Crystal  Space group  Method  Remark  Conduction-band effective mass [m0]
InLiAg₂Br₂Cl₄  P1, #1  r²SCAN+D4  -  0.44
CdLiPSe₄  I4̄, #82  optB88-vdW  -  1.32
Hg3NI3  Pm  r2SCAN  doubtful: the gap is so narrow that the bands may be inverted  0.19
GaMg₂AgSe₄  I4̄2m, #121  BEEF-vdW  -  0.15
Hg₂CdBeTe₄  P4̄2m, #111  r2SCAN  -  0.07
Bi₄CaSr₃K₂Rb₂  Fmm2, #42  optB88-vdW  -  0.15
Mg₃HgTe₃Se  Pm, #6  LDA  -  0.10
vacancy-ordered double perovskite ZrCs₂Br₆  Fm3̄m, #225  r²SCAN+rVV10  doubtful  1.59
Rb₃ClI₂  P3̄m1, #164  PBEsol  -  0.35
SnZr₂HfO₈  P4̄2m, #111  PBEsol  -  0.88
SnBi₂ZnO₆  R3, #146  LDA+U  -  0.92
NbOCl2Br  C2/m  rVV10  -  1.21
LiNbO3-type TiMgO₃  R3c, #161  r2SCAN  doubtful  1.87
CsAgCaTe2  I-4m2  BLYP  -  0.21
AuNaCs₃I₂Cl  Pm, #6  PBEsol  doubtful  0.64
InGaRbCsO₄  P2/m, #10  r²SCAN+D3(BJ)  -  0.31
Ag2CdSnS3Se  Cm  r2SCAN  -  0.11
GaIn₂Sc₃N₆  P3̄m1, #164  r²SCAN+rVV10  -  0.66
K₂CsBr₃  P3̄m1, #164  r2SCAN  -  0.39
AuCs₃I₂  I4/mmm, #139  PBEsol  -  0.54
Zn₂CdMg₂O₅  I4̄m2, #119  HSE06  -  0.30
Ba₂HFCl₂  P4̄m2, #115  PBEsol  -  0.56
InLi₂BS₄  I4̄, #82  PBEsol  -  0.41
Ba2Al2Se5  P-3m1  optB88-vdW  -  0.25
Sr₂Sb₂O₂S₃  C2/m, #12  PBEsol  -  0.36
CdCuAgSiS₄  I4̄, #82  AK13  -  0.34
Bi₂PdCaO₆  R3, #146  BEEF-vdW  -  1.14
ThCaF₆  Fm3̄m, #225  PBEsol  -  0.66
BeMg₃O₄  Cm, #8  r2SCAN  -  0.40
OsSrCs₂O₆  Fm3̄m, #225  PBEsol  -  0.77
Bi₂Pb₃Se₆  R3̄m, #166  LAK  -  0.24
CsMgH2F  P4/mmm  r²SCAN+D3(BJ)-ATM  -  0.41